First-principles data

r2SCAN, static, by perturbation theory run on rhombohedral CaAl2O(BO3)2 (space group R32, No. 155) finished: powder-averaged static d = 0.85 pm/V, largest static d for like polarisations = 1.23 pm/V
r2SCAN, static, by perturbation theory run on trigonal lithium strontium lutetium nitride LiSrLuN2 (space group P3m1, No. 156) finished: powder-averaged static d = 13.03 pm/V, largest static d for like polarisations = 19.94 pm/V
r2SCAN, static, by perturbation theory run on defect chalcopyrite CdAl2Te4 (space group I-4, No. 82) finished: powder-averaged static d = 35.73 pm/V, largest static d for like polarisations = 48.82 pm/V
r2SCAN, static, by perturbation theory run on monoclinic potassium lithium niobium oxide K2LiNbO4 (space group P21, No. 4) finished: powder-averaged static d = 1.95 pm/V, largest static d for like polarisations = 2.74 pm/V
r2SCAN, static, by perturbation theory run on wurtzite cadmium sulfide finished: powder-averaged static d = 7.70 pm/V, largest static d for like polarisations = 14.04 pm/V
r2SCAN, static, by perturbation theory run on tetragonal Tl2SbF5 (space group P4mm, No. 99) finished: powder-averaged static d = 2.13 pm/V, largest static d for like polarisations = 2.49 pm/V
r2SCAN, static, by perturbation theory run on rhombohedral TiP2S6 (space group R3, No. 146) finished: powder-averaged static d = 25.38 pm/V, largest static d for like polarisations = 36.81 pm/V
r2SCAN, static, by perturbation theory run on hexagonal LiGeCl3 (space group P63, No. 173) finished: powder-averaged static d = 4.52 pm/V, largest static d for like polarisations = 5.79 pm/V
r2SCAN, static, by perturbation theory run on trigonal magnesium tin fluoride MgSn2F6 (space group P3m1, No. 156) finished: powder-averaged static d = 0.60 pm/V, largest static d for like polarisations = 1.08 pm/V
r2SCAN, static, by perturbation theory run on orthorhombic silver cadmium tantalum sulfide AgCdTaS4 (space group I222, No. 23) finished: powder-averaged static d = 10.19 pm/V, largest static d for like polarisations = 13.92 pm/V
r2SCAN, static, by perturbation theory run on trigonal cesium thallium selenide CsTlSe (space group P3m1, No. 156) finished: powder-averaged static d = 16.42 pm/V, largest static d for like polarisations = 22.33 pm/V
r2SCAN, static, by perturbation theory run on rhombohedral rubidium titanium tungsten oxide Rb2TiWO6 (space group R3m, No. 160) finished: powder-averaged static d = 16.80 pm/V, largest static d for like polarisations = 21.36 pm/V